Simulation summary

Compound  Space group  Method  Result
ordered CuGa0.5Al0.5S2  No. 82  DFT-r2SCAN  percent change of axes for 1 percent of volume (a) 0.35; percent change of axes for 1 percent of volume (c) 0.30
Sr2FePdO6  R-3  r2SCAN+U  percent change of axes for 1 percent of volume (a) 0.30; percent change of axes for 1 percent of volume (c) 0.39
Rb2Hg2PdBr8  No. 12  r2SCAN+rVV10  percent change of axes for 1 percent of volume (a) 0.22; percent change of axes for 1 percent of volume (b) 0.37; percent change of axes for 1 percent of volume (c) 0.44
BaTh(PO4)2  No. 15  DFT-r2SCAN  percent change of axes for 1 percent of volume (a) 0.31; percent change of axes for 1 percent of volume (b) 0.21; percent change of axes for 1 percent of volume (c) 0.46
BaSrTa2O7  No. 71  DFT-r2SCAN  percent change of axes for 1 percent of volume (a) 0.17; percent change of axes for 1 percent of volume (b) 0.20; percent change of axes for 1 percent of volume (c) 0.62
wurtzite MgSe  No. 186  r2SCAN+rVV10  percent change of axes for 1 percent of volume (a) 0.33; percent change of axes for 1 percent of volume (c) 0.34
Nd3FeO6  No. 36  r2SCAN+U  percent change of axes for 1 percent of volume (a) 0.37; percent change of axes for 1 percent of volume (b) 0.38; percent change of axes for 1 percent of volume (c) 0.25
Ba2Ag2SeSF2  P4mm  DFT-r2SCAN  percent change of axes for 1 percent of volume (a) 0.26; percent change of axes for 1 percent of volume (c) 0.48